DFT results

clean (111) surface of copper, reaction HfCp(NMe2)3 → Hf(C5H5)(NMe2)2* + NMe2* (HfCp(NMe2)3 = (cyclopentadienyl)tris(dimethylamido)hafnium) at a full inhibitor layer of thiophene (bound by thiophene → C4H3S* + ½ H2; 4.7 per nm²), less one molecule per cell,, in-plane cell area 1.48 nm², pressure of the gas 10 Pa
functional: transition-state theory on rev-vdW-DF2//r²SCAN+rVV10
remark: not checked against measurements; a surface atom is drawn up, over an unknown barrier; an unconfirmed saddle; the inhibitors move aside, over an unknown barrier; the product can fall back, so it assumes a further step that takes 1 s; with estimated vibrations
log10 of the net rate per site in s⁻¹ at 150 °C, ignoring competing reactions: -31.8
log10 of the net rate per site in s⁻¹ at 250 °C, ignoring competing reactions: -29.0
log10 of the net rate per site in s⁻¹ at 350 °C, ignoring competing reactions: -27.1

a-HfO2 with an OH site density of 6.7 sites/nm², reaction O-H* + Hf(NMe2)4 → O-Hf(NMe2)3* + HNMe2 (Hf(NMe2)4 = tetrakis(dimethylamido)hafnium) at a full inhibitor layer of benzotriazole (bound by benzotriazole + OH* → C6H4N3* + H2O; 4.2 per nm²), less one molecule per cell,, in-plane cell area 1.19 nm², pressure of the gas 10 Pa
functional: transition-state theory on r²SCAN+rVV10
remark: not checked against measurements; a lower path may exist; a surface atom is drawn up, over an unknown barrier; an unconfirmed saddle; one patch of a glass that a learned potential made; with estimated vibrations
log10 of the net rate per site in s⁻¹ at 150 °C, ignoring competing reactions: -24.9
log10 of the net rate per site in s⁻¹ at 250 °C, ignoring competing reactions: -21.2
log10 of the net rate per site in s⁻¹ at 350 °C, ignoring competing reactions: -18.6

clean (0001) surface of ruthenium, reaction [C4H9N]H* + Ru(EtCp)2 → [C4H9N]Ru(EtCp)* + EtCpH (Ru(EtCp)2 = bis(ethylcyclopentadienyl)ruthenium) at a full inhibitor layer of butylamine (bound by BuNH2 → C4H10N* + ½ H2; 2.5 per nm²), in-plane cell area 1.57 nm², pressure of the gas 10 Pa
functional: transition-state theory on optB88-vdW//r²SCAN+rVV10
remark: not checked against measurements; an unconfirmed saddle; the separated products may be too high; with estimated vibrations
log10 of the net rate per site in s⁻¹ at 150 °C, ignoring competing reactions: -20.2
log10 of the net rate per site in s⁻¹ at 250 °C, ignoring competing reactions: -15.7
log10 of the net rate per site in s⁻¹ at 350 °C, ignoring competing reactions: -13.0

(101)-oriented α-cristobalite SiO2 capped with 4.9 NH2 per nm² of surface, reaction N-H* + Hf(NEtMe)4 → N-Hf(NEtMe)3* + HNEtMe (Hf(NEtMe)4 = tetrakis(ethylmethylamido)hafnium), in-plane cell area 1.63 nm², pressure of the gas 10 Pa
functional: transition-state theory on optB88-vdW//r²SCAN+rVV10
remark: r2SCAN+rVV10 missed its lab check on sticking probabilities; the slab has a lower form; the surface is metastable, as it has a lower form
log10 of the net rate per site in s⁻¹ at 150 °C, ignoring competing reactions: 2.9
log10 of the net rate per site in s⁻¹ at 250 °C, ignoring competing reactions: 1.3
log10 of the net rate per site in s⁻¹ at 350 °C, ignoring competing reactions: 0.2
log10 of the net rate per site in s⁻¹ at 450 °C, ignoring competing reactions: -0.5

O-terminated TiN(111) with 1 ML O on the sites of the next N layer and H on 1/3 of the O atoms, reaction O-[C6H11]* + Hf(NMe2)4 → O-Hf(NMe2)3* + [C6H11]NMe2 (Hf(NMe2)4 = tetrakis(dimethylamido)hafnium) at a full inhibitor layer of 3-hexyne (bound by hexyne + H* → C6H11*; 3.1 per nm²), less one molecule per cell,, in-plane cell area 1.62 nm², pressure of the gas 10 Pa
functional: transition-state theory on optB88-vdW//r²SCAN+rVV10
remark: not checked against measurements; a surface atom is drawn up, over an unknown barrier; from a constrained structure, not a true saddle; other bonds change too; the final products' energy is unknown; with estimated vibrations
log10 of the net rate per site in s⁻¹ at 150 °C, ignoring competing reactions: -36.2
log10 of the net rate per site in s⁻¹ at 250 °C, ignoring competing reactions: -30.3
log10 of the net rate per site in s⁻¹ at 350 °C, ignoring competing reactions: -26.3

clean (110) surface of tungsten, reaction WCl5 → WCl4* + Cl* at a full inhibitor layer of aniline (bound by aniline → C6H6N* + ½ H2; 2.7 per nm²), less one molecule per cell,, in-plane cell area 1.48 nm², pressure of the gas 10 Pa
functional: transition-state theory on rev-vdW-DF2//r²SCAN+rVV10
remark: not checked against measurements; an upper limit; with estimated vibrations
log10 of the net rate per site in s⁻¹ at 250 °C, ignoring competing reactions: 4.1
log10 of the net rate per site in s⁻¹ at 400 °C, ignoring competing reactions: 4.0
log10 of the net rate per site in s⁻¹ at 550 °C, ignoring competing reactions: 4.0